At the PBEsol level, NaO [Immm] shows a bulk modulus B0 of 49 GPa.
At the r2SCAN level, Ca₂CdC₃N₆ [C2/m] shows a bulk modulus B0 of 82 GPa.
At the PBEsol level, ZrRhPdAg [Pmmm] shows a bulk modulus B0 of 187 GPa.
At the PET-OMAD-S (machine-learned potential) level, AlHfZn4 [P6/mmm] shows a bulk modulus B0 of 95 GPa.